- AsF4 (space group P1, no. 1), under an applied pressure of 1.5 GPa: r2SCAN+D3(BJ) calculated smallest valence-to-conduction band gap at the same k-point 5.901 eV
- CaAg2TiS4 (space group I-4): RS-DDH+SOC calculated smallest valence-to-conduction band gap at the same k-point 2.927 eV
- Ti2Se3 (space group R-3c), +1% biaxial strain in the (0001) plane: HSE06 (remark: doubtful) calculated smallest valence-to-conduction band gap at the same k-point 1.009 eV
- BeZn3Te4 (space group P-43m), -3% biaxial strain in the (001) plane: WC calculated smallest valence-to-conduction band gap at the same k-point 1.702 eV
- Mg2Hg2ZnS5 (space group R3m, no. 160): r2SCAN calculated smallest valence-to-conduction band gap at the same k-point 0.907 eV
- Ba3Sr4O7 (space group Immm, no. 71): SCAN0 calculated smallest valence-to-conduction band gap at the same k-point 4.840 eV
- Cs2Na2SeTe (space group P4mm, no. 99): r2SCAN0 calculated smallest valence-to-conduction band gap at the same k-point 3.908 eV
- Rb2InBiI6 (space group R-3, no. 148), fixed Cs2InBiI6 cell: optB88-vdW calculated smallest valence-to-conduction band gap at the same k-point 1.186 eV
- MgZn3SeTe3 (space group R3m, no. 160): HSEsol calculated smallest valence-to-conduction band gap at the same k-point 2.190 eV
- LiCa2AgBr6 (space group R3, no. 146), uniaxial strain ∥ [1-100]: +1.5%: mBEEF calculated smallest valence-to-conduction band gap at the same k-point 4.139 eV
- Ga3AlAsSb3 (space group Pmm2), -2.4% biaxial strain in the (100) plane: HLE17 calculated smallest valence-to-conduction band gap at the same k-point 0.525 eV
- BaPtSe6 (space group P-1, no. 2): HSE06 calculated smallest valence-to-conduction band gap at the same k-point 1.429 eV
- In3AlN4 (space group Pm, no. 6): HLE17 calculated smallest valence-to-conduction band gap at the same k-point 0.849 eV
- cubic spinel Ge2SiN4, (111) biaxial strain, ε = +2%: DD-RSH-CAM calculated smallest valence-to-conduction band gap at the same k-point 3.300 eV
- Hf2TiSSe5 (space group P3m1, no. 156): HISS calculated smallest valence-to-conduction band gap at the same k-point 1.230 eV
- Ge6Se2Te3S (space group C2), on the lattice of Sn6Se2Te3S: TASK calculated smallest valence-to-conduction band gap at the same k-point 0.926 eV